compound & case & method & remark & result \\
\hline
β-Ga2O3 (C2/m) with La on 8.33% of the Ga sites (3.2×10²¹ cm⁻³) & periodic array of neutral dopants, site beside 6 O, at the undoped r2SCAN lattice, no spin-orbit coupling & LAK on r2SCAN geometries & not checked against measurements & ΔE$_V$ on doping (host-core aligned) -0.066 eV; VBM spectral weight 68 %; projection of the VBM state onto La 1.4 %; ΔE$_{CBM}$ (doped minus undoped, host cores aligned) 0.330 eV; unfolded weight at the conduction band edge E$_c$ 81 %; projection of the CBM state onto La 1.0 % \\
Bi-substituted 3C-SiC (F-43m) at a doping level of 3.0×10²¹ atoms/cm³ (6.25% of Si lattice positions) & without spin-orbit coupling, periodic arrangement of neutral dopant atoms, undoped bulk r2SCAN cell dimensions & TASK on r2SCAN geometries & not checked against measurements & ΔE$_V$ on doping (host-core aligned) -0.118 eV; VBM spectral weight 91 %; projection of the VBM state onto Bi 3.3 %; ΔE$_{CBM}$ (doped minus undoped, host cores aligned) -0.113 eV; unfolded weight at the conduction band edge E$_c$ 93 %; projection of the CBM state onto Bi 9.4 % \\
InGaZnO$_4$:W (R3m, 11.1% substitution on the Ga site, [W] = 1.4×10²¹ cm⁻³) & Ga and Zn ordered into separate layers, periodic C$_{1h}$ impurity centers in the neutral charge state, lattice vectors from r2SCAN before doping, SOC off & r²SCAN & not checked against measurements; another form is close in energy, and other methods may prefer it & ΔE$_V$ on doping (host-core aligned) -0.060 eV; VBM spectral weight 95 %; projection of the VBM state onto W 0.5 %; spin splitting at the top of the valence band (E$_{minority}$ − E$_{majority}$) 0.019 eV; ΔE$_{CBM}$ (doped minus undoped, host cores aligned) 0.015 eV; unfolded weight at the conduction band edge E$_c$ 98 % \\
zinc-blende SiC (3C, F-43m) containing 4.5×10²⁰ N atoms/cm³ in place of 0.926% of the Si atoms & neutral impurities periodically arranged on sites of 3m symmetry, undoped crystal's r2SCAN cell dimensions, no spin-orbit interaction & LAK on r2SCAN geometries & not checked against measurements & ΔE$_V$ on doping (host-core aligned) 0.004 eV; VBM spectral weight 87 %; projection of the VBM state onto N 1.0 %; spin splitting at the top of the valence band (E$_{minority}$ − E$_{majority}$) -0.071 eV; ΔE$_{CBM}$ (doped minus undoped, host cores aligned) 0.031 eV; unfolded weight at the conduction band edge E$_c$ 95 % \\